revTPSS predicts that BaLa2Se3 (space group P-3m1) has a density of states N(E) averaged over approximately E_F ± 0.2 eV of 0.457 states/eV per atom.
r²SCAN predicts that molybdenum monophosphide (MoP) (space group P63/mmc, #194) has a density of states N(E) averaged over approximately E_F ± 0.2 eV of 0.420 states/eV per atom.
HSE gives ZrGa2Si (space group P4/mmm, #123) (lattice fixed to that of ZrGa2Al) a density of states N(E) averaged over approximately E_F ± 0.2 eV of 0.407 states/eV per atom.
LDA predicts that rutile-type iridium(IV) oxide has a density of states N(E) averaged over approximately E_F ± 0.2 eV of 0.468 states/eV per atom.
HSE gives Ti4PdAg3 (space group P4/mmm, #123) a density of states N(E) averaged over approximately E_F ± 0.2 eV of 0.970 states/eV per atom.
r2SCAN+D3(BJ)-ATM+SOC predicts that Ta3Nb (space group Cmcm) has a density of states N(E) averaged over approximately E_F ± 0.2 eV of 1.262 states/eV per atom.
r2SCAN+D3(BJ) predicts that Al3Ge (space group Pm-3m, #221) has a density of states N(E) averaged over approximately E_F ± 0.2 eV of 0.417 states/eV per atom, a direction-averaged ω_p of 12.49 eV and a ρ_0λ averaged over transport directions of 5.118 10⁻¹⁶ Ω m².
r²SCAN predicts that TiNi5 (space group Cmmm, #65) (-3% strain along [001], no Poisson relaxation) has a density of states N(E) averaged over approximately E_F ± 0.2 eV of 0.992 states/eV per atom, a strain energy of 9.400 meV/atom and a σ_uniaxial (tensile > 0) of -9.436 GPa.